First-principles data

Task: estimate the DD-PBE0 on HSE06 geometries result for the complex formed by a Ti-on-Al substitution and H in an interstitial position in AlN (charge -2, spin 1, about Cs symmetry, nucleus: Al with 4 N at 1.82 to 1.91 Å, 3.07 Å from the atom with the most spin, mean of 2 alike) (remark: the isotropic part lacks core polarization).
Answer: isotropic ²⁷Al hyperfine coupling a 11.0 MHz and axial ²⁷Al hyperfine coupling b (A∥ = a + 2b) 0.59 MHz